Within PBEsol, the neutral gold self-interstitial in tetragonal In2Ag9Au (#123) (24-atom supercell, referenced to the pure elements) (remark: doubtful) is found to have a formation energy of 3.41 eV. The (11-20) facet of rhombohedral ScInO3 (#161) (10.9 Å thick film) was studied in LDA, where its calculated band gap equals 1.88 eV. A sheet of HfTaTe4 (P2/m) (4 layers) was studied in r²SCAN+rVV10, where its density of states within about 0.2 eV of the Fermi level equals 0.470 states/eV per atom. Within PBE, the (100) facet of orthorhombic ordered PdGe0.5Si0.5 (#31) (5.1 Å thick film) is found to have a work function of 4.41 eV.